Calculated properties

MgTaNbO₆ (space group P4̄2₁m, #113), neutral Ta on the Mg site (Ta_Mg), supercell of 36 atoms by DFT (r2SCAN) (remark: doubtful: the cell isn't fully relaxed) → calculated widest band gap in the vicinity of the Fermi level 2.662 eV, calculated gap between the highest occupied and lowest unoccupied levels 0.000 eV
Hf₂N₂O (space group I4/mmm, #139), (1 0 1) face, film thickness 3.7 Å by DFT (PBEsol) → calculated band gap 2.94 eV
Sr₂TiSnO₆ (space group I4/m, #87), (1 0 0) face, film thickness 5.5 Å by DFT (LDA) → surface energy σ 1.18 J/m²
TiMo2S4 (space group C2/m), (010) surface, 6.3 Å film by DFT (r2SCAN) → surface energy σ 1.04 J/m²